Task: estimate the B2GP-PLYP-D3(BJ)//ωB97X-D3(BJ) result for e + Ni(NH2) → Ni+ + NH2- + e (ion-pair production, gas phase) (remark: not checked against measurements; the double hybrid and the other functionals disagree; spin-contaminated; an electronic state is unsure).
Answer: thermochemical reaction threshold ΔE(0 K) 8.78 eV

Q: What does HSE06 (relaxed in HSE06) + transition-state theory with r²SCAN prefactors give for oxygen vacancy in amorphous In–Ga–Zn–O (In:Ga:Zn = 1:1:2) (162-atom sample no. 2) (remark: a learned potential made the glass; not checked against measurements)?
A: The log₁₀(D / cm² s⁻¹) in charge state +2 at 100 °C is -19.9, the log₁₀(D / cm² s⁻¹) in charge state +2 at 200 °C is -15.8, the log₁₀(D / cm² s⁻¹) in charge state +2 at 300 °C is -13.3 and the log₁₀(D / cm² s⁻¹) in charge state +2 at 400 °C is -11.5.

Task: estimate the ωB97M-V/SMD//B3LYP-D4 with no outer waters result for the aqueous-phase ligand exchange [Zn(H2O)6]²⁺ + NO3⁻ → [Zn(NO3)(H2O)5]⁺ + H2O (ligand, in any protonation state: nitrate) (remark: this method missed its lab check; the method's mean absolute error on like measurements is 8.1 log units).
Answer: log₁₀ K_bind (25 °C) 0.3 and ΔrG° at 25 °C -1.9 kJ mol⁻¹

Q: What does GGA-PBEsol give for perovskite CaTiO3 ((001) film clamped to the lattice of SrRuO3, space group Pmn21) (remark: not checked against measurements)?
A: The energy of the strained cell relative to the stress-free cell is 56.7 meV per formula unit, the mean biaxial stress (negative if compressive) is 5.7 GPa and the applied biaxial strain (positive for tension) is 2.53 %.